LaNi$_{5}$P$_{3}$ (Cmcm)
functional: r2SCAN meta-GGA
bulk modulus: 173 GPa

La$_{5}$Bi$_{3}$ (P6$_{3}$/mcm)
functional: r2SCAN+rVV10
resistivity times mean free path along worst axis: 53.2 ×10⁻¹⁶ Ω m²
spin polarisation of current: 41 %

BaSn$_{5}$Te$_{7}$ (Cmcm)
functional: r2SCAN+rVV10
nearest neighbours (Sn–Te): 2.94 Å
nearest neighbours (Ba–Te): 3.41 Å

RbTlCuCl$_{4}$ (P2$_{1}$/m)
functional: r2SCAN+U+rVV10
sizes of spin moments (with spin-orbit coupling, Cu): 0.58 μB